Calculated properties

Fe2Ir2Mn2AlGa [P-4m2]; MACE-MPA-0 (machine-learned potential); energy of mixing from FeIrMnGa and FeIrMnAl in the F-43m structure 1.614 meV/atom
tetragonal FePt4(110) surface [#87], 8.7 Å film; r2SCAN meta-GGA; surface energy 2.20 J/m²